Calculated properties

Crystal, Case, Method, Remark, Shortest bond from adsorbate O to surface Si [Å], Largest change in O-H bond length on adsorption [Å]
"OH/NiSi(010) adsorption system, bare substrate, Pnma axes with b < a and b < c", "molecular adsorption, coverage 0.89 nm⁻²", r2SCAN+rVV10, "the thin slab distorts; the surface is metastable, as it has a lower form", 1.65, -0.010